Formula  Theory  Remark  Result
MoB(001) (I4$_1$/amd)/SnF$_4$(001) (I4/mmm), coincidence cell 2  r²SCAN+rVV10 with HSE06 band edges  this method failed a lab check: a barrier's change between two metals on one substrate  electron barrier 0.0772 eV; hole barrier 5.47 eV
TaIr$_3$(110) (Pm$\bar{3}$m)/ZnTe(110) (F$\bar{4}$3m), coincidence cell 2  r²SCAN+rVV10 with HSE06 band edges  this method failed a lab check: a barrier's change between two metals on one substrate  electron barrier 1.03 eV; hole barrier 1.00 eV
Pt(111) (Fm$\bar{3}$m)/NaBr(100) (Fm$\bar{3}$m), coincidence cell 2  r²SCAN+rVV10 with HSE06 band edges  this method failed a lab check: a barrier's change between two metals on one substrate  electron barrier 2.58 eV; hole barrier 2.75 eV
TiW(100) (Fd$\bar{3}$m) [bcc (100)]/Ag$_2$BaSnS$_4$(001) (I222)  r²SCAN+rVV10 with HSE06 band edges  this method failed a lab check: a barrier's change between two metals on one substrate  electron barrier 1.14 eV; hole barrier 0.184 eV
NbN(100) (Fm$\bar{3}$m)/NaF(100) (Fm$\bar{3}$m)  r²SCAN+rVV10 with HSE06 band edges  this method failed a lab check: a barrier's change between two metals on one substrate  electron barrier 1.04 eV; hole barrier 7.79 eV
ZrSi$_2$(010) (Cmcm)/GeTe(100) (Fm$\bar{3}$m)  r²SCAN+rVV10 with HSE06 band edges  this method failed a lab check: a barrier's change between two metals on one substrate  electron barrier 0.140 eV; hole barrier 0.142 eV
P63/mmc Hf(0001) on Pm-3m SrTiO3(100)  r²SCAN+rVV10 with HSE06 band edges  this method failed a lab check: a barrier's change between two metals on one substrate  electron barrier 0.0446 eV; hole barrier 3.29 eV
CaSi on SiGe(110)  r²SCAN with HSE06 band edges  -  electron barrier 0.766 eV; hole barrier 0.268 eV
single-layer MoTe$_2$ contacted by TaSe$_2$  r²SCAN+rVV10 with HSE06 band edges  this method failed a lab check: a barrier's change between two contacts, against spectra  electron barrier 1.35 eV; hole barrier 0.0255 eV
Zr(0001) deposited on Sr-terminated SrHfO$_3$(010)  r²SCAN+rVV10 with HSE06 band edges  -  electron barrier 1.18 eV
Fm-3m TiN(100) on P213 ZrOS(100)  r²SCAN+rVV10 with HSE06 band edges  this method failed a lab check: a barrier's change between two metals on one substrate  electron barrier 0.868 eV; hole barrier 2.61 eV
MoP(0001) (P$\bar{6}$m2)/GeTe(11$\bar{2}$0) (R3m)  r²SCAN+rVV10 with HSE06 band edges  this method failed a lab check: a barrier's change between two metals on one substrate  electron barrier 0.149 eV
monolayer WSe2 on Ti(0001)  r²SCAN+rVV10 with HSE06 band edges  this method failed a lab check: a barrier's change between two contacts, against spectra  electron barrier 0.747 eV; hole barrier 1.00 eV
WN(10$\bar{1}$2) (P$\bar{6}$m2)/CaS(100) (Fm$\bar{3}$m)  r²SCAN+rVV10 with HSE06 band edges  this method failed a lab check: a barrier's change between two metals on one substrate  electron barrier 0.912 eV; hole barrier 2.48 eV
ZrSi(010) (Cmcm)/Sr$_3$P$_4$(010) (Fdd2)  r²SCAN+rVV10 with HSE06 band edges  this method failed a lab check: a barrier's change between two metals on one substrate  electron barrier 0.676 eV; hole barrier 0.825 eV
Pb(110) (Fm$\bar{3}$m)/AlSb(110) (F$\bar{4}$3m)  r²SCAN+rVV10 with HSE06 band edges  this method failed a lab check: a barrier's change between two metals on one substrate  electron barrier 1.19 eV; hole barrier 0.361 eV
Cu(111) (Fm$\bar{3}$m)/NaBr(100) (Fm$\bar{3}$m), coincidence cell 2  r²SCAN+rVV10 with HSE06 band edges  this method failed a lab check: a barrier's change between two metals on one substrate  electron barrier 2.23 eV; hole barrier 3.11 eV
Ir(001) deposited on bixbyite-type In$_2$O$_3$(110)  r²SCAN+rVV10 with HSE06 band edges  -  electron barrier -0.0885 eV
TiSi$_2$(001) (Fddd)/Ag$_2$BaGeS$_4$(110) (I$\bar{4}$2m)  r²SCAN+rVV10 with HSE06 band edges  this method failed a lab check: a barrier's change between two metals on one substrate  electron barrier 0.657 eV; hole barrier 0.969 eV
Pt(111) (Fm$\bar{3}$m)/MgTi$_2$O$_5$(001) (Cmcm)  r²SCAN+rVV10 with HSE06 band edges  this method failed a lab check: a barrier's change between two metals on one substrate  electron barrier 1.28 eV; hole barrier 3.17 eV
Cr(110) deposited on LiNbO$_3$(11$\bar{2}$0)  r²SCAN+rVV10 with HSE06 band edges  -  electron barrier 0.817 eV
ZrTe(10$\bar{1}$1) (P$\bar{6}$m2)/GaN(11$\bar{2}$0) (P6$_3$mc)  r²SCAN+rVV10 with HSE06 band edges  this method failed a lab check: a barrier's change between two metals on one substrate  electron barrier 0.938 eV; hole barrier 2.26 eV
Cu(001) deposited on TiO2-terminated SrTiO$_3$(001)  r²SCAN+rVV10 with HSE06 band edges  -  electron barrier 0.242 eV
P63/mmc PtSb(10-10) on P-3m1 MgO2H2(0001)  r²SCAN+rVV10 with HSE06 band edges  this method failed a lab check: a barrier's change between two metals on one substrate  electron barrier 4.95 eV; hole barrier 1.59 eV